First-principles data

crystal	symmetry	method	result
LaN3V	P1, #1	r²SCAN shifted to the HSE06 gap	589 nm refractive index for polarization 10° off the c-axis 3.06; index of refraction at 27° to the b-axis for a wavelength of 589 nm 3.23; 589 nm refractive index along an indicatrix axis inclined at 16° to a 3.70
CsF5Ge	Imma, #74	r²SCAN shifted to the HSE06 gap	refractive index at 589 nm for light polarized along a 1.43; refractive index n along [010] at λ = 589 nm 1.42; refractive index nc at 589 nm 1.42
Hf2Li6N6Zr	P-31m, #162	r²SCAN shifted to the HSE06 gap	no(589 nm) 2.74; refractive index nc at 589 nm 2.42
K2NaAlAs2	Ibam	r²SCAN+rVV10 shifted to the HSE06 gap	refractive index at 589 nm for light polarized along a 2.84; refractive index n along [010] at λ = 589 nm 2.80; refractive index nc at 589 nm 2.95
FeH6MnRb2	P-3m1, #164	r²SCAN shifted to the HSE06 gap	no(589 nm) 1.78; refractive index nc at 589 nm 2.33
AgCa2O6W	P2_1/c, #14	r²SCAN shifted to the HSE06 gap	589 nm refractive index for polarization 12° off the c-axis 2.05; refractive index n along [010] at λ = 589 nm 2.24; 589 nm refractive index along an indicatrix axis inclined at 47° to a 2.28
CrLi3N3Sr	R-3, #148	r²SCAN shifted to the HSE06 gap	no(589 nm) 2.95; refractive index nc at 589 nm 5.00
BaAgSb	R3m	r²SCAN+rVV10 shifted to the HSE06 gap	no(589 nm) 3.70; refractive index nc at 589 nm 4.12
Cu2KMg2O12V3	C2/c, #15	r²SCAN shifted to the HSE06 gap	589 nm refractive index for polarization 23° off the c-axis 1.94; 589 nm refractive index along an indicatrix axis inclined at 46° to a 2.02; refractive index n along [010] at λ = 589 nm 2.06
La6S14Ti3	P3, #143	r²SCAN shifted to the HSE06 gap	no(589 nm) 2.53; refractive index nc at 589 nm 2.71
CsO8RbRu2	C2/m, #12	r²SCAN shifted to the HSE06 gap	589 nm refractive index for polarization 19° off the c-axis 1.51; refractive index n along [010] at λ = 589 nm 1.67; 589 nm refractive index along an indicatrix axis inclined at 45° to a 1.83
As3Mg4NaO12	I-42d, #122	r²SCAN shifted to the HSE06 gap	no(589 nm) 1.73; refractive index nc at 589 nm 1.69
N4P2Yb	Cc, #9	r²SCAN shifted to the HSE06 gap + spin-orbit coupling	refractive index n along [010] at λ = 589 nm 2.34; refractive index approximately perpendicular to (001) at a wavelength of 589 nm 2.39; 589 nm refractive index along an indicatrix axis inclined at 7° to a 2.47
EuSe4Y2	Pnma, #62	r²SCAN+rVV10 shifted to the HSE06 gap	refractive index at 589 nm for light polarized along a 2.69; refractive index n along [010] at λ = 589 nm 2.49; refractive index nc at 589 nm 2.61
Ho2O13Te5	P-1, #2	r²SCAN+rVV10 shifted to the HSE06 gap	589 nm refractive index for polarization 41° off the c-axis 2.11; index of refraction at 16° to the b-axis for a wavelength of 589 nm 2.14; 589 nm refractive index along an indicatrix axis inclined at 38° to a 2.18
C11H9F3RuS	P-1, #2	r²SCAN+rVV10 shifted to the HSE06 gap	589 nm refractive index along an indicatrix axis inclined at 29° to a 1.71; 589 nm refractive index for polarization 31° off the c-axis 1.77; index of refraction at 14° to the b-axis for a wavelength of 589 nm 1.97
H2PoRa2	I4/mmm, #139	r²SCAN shifted to the HSE06 gap + spin-orbit coupling	no(589 nm) 2.66; refractive index nc at 589 nm 2.71
Gd6MoO12	R-3, #148	r²SCAN shifted to the HSE06 gap	no(589 nm) 2.23; refractive index nc at 589 nm 2.18
2H-CuFeO2	P63/mmc	r²SCAN+U shifted to the HSE06 gap	no(589 nm) 3.66; refractive index nc at 589 nm 3.49
FrO2Tb	P6_3/mmc, #194	r²SCAN shifted to the HSE06 gap	no(589 nm) 2.04; refractive index nc at 589 nm 1.97
FeGaLa2O6	P2_1/c, #14	r²SCAN+U shifted to the HSE06 gap	refractive index approximately perpendicular to (001) at a wavelength of 589 nm 2.19; index of refraction at 10° to the b-axis for a wavelength of 589 nm 2.19; 589 nm refractive index along an indicatrix axis inclined at 10° to a 2.22
CuLi3O12V4	C2, #5	r²SCAN shifted to the HSE06 gap	589 nm refractive index for polarization 26° off the c-axis 2.37; refractive index n along [010] at λ = 589 nm 3.29; 589 nm refractive index along an indicatrix axis inclined at 52° to a 3.68
O16PrV4Y3	C222, #21	r²SCAN shifted to the HSE06 gap	refractive index at 589 nm for light polarized along a 2.19; refractive index n along [010] at λ = 589 nm 2.01; refractive index nc at 589 nm 2.01
Na2RbSe4Ta	I-42m, #121	r²SCAN+rVV10 shifted to the HSE06 gap	no(589 nm) 2.31; refractive index nc at 589 nm 2.28
O12Pm6U	R-3, #148	r²SCAN shifted to the HSE06 gap	no(589 nm) 2.04; refractive index nc at 589 nm 1.99
Cl6Na2W	P2_1/c, #14	r²SCAN+U+rVV10 shifted to the HSE06 gap	589 nm refractive index along an indicatrix axis inclined at 20° to a 1.95; index of refraction at 11° to the b-axis for a wavelength of 589 nm 2.04; 589 nm refractive index for polarization 15° off the c-axis 2.07
Cs2MnBr4Cl2	I4/mmm	r²SCAN+U+rVV10 shifted to the HSE06 gap	no(589 nm) 2.31; refractive index nc at 589 nm 2.59
Ag2AlTi2S6	C2/m	r²SCAN shifted to the HSE06 gap	589 nm refractive index for polarization 12° off the c-axis 3.16; 589 nm refractive index along an indicatrix axis inclined at 22° to a 3.41; refractive index n along [010] at λ = 589 nm 4.63
CsCdMoF6	Imma	r²SCAN+U shifted to the HSE06 gap	refractive index at 589 nm for light polarized along a 1.55; refractive index n along [010] at λ = 589 nm 1.54; refractive index nc at 589 nm 1.55
C10H6BrN3S	P-1, #2	r²SCAN+rVV10 shifted to the HSE06 gap	index of refraction at 35° to the b-axis for a wavelength of 589 nm 1.57; 589 nm refractive index along an indicatrix axis inclined at 22° to a 2.10; 589 nm refractive index for polarization 46° off the c-axis 2.37
Cs2F5RbSr	Immm, #71	r²SCAN shifted to the HSE06 gap	refractive index at 589 nm for light polarized along a 1.47; refractive index n along [010] at λ = 589 nm 1.46; refractive index nc at 589 nm 1.47
Br6KSmSr	P-31c, #163	r²SCAN+rVV10 shifted to the HSE06 gap	no(589 nm) 1.77; refractive index nc at 589 nm 1.75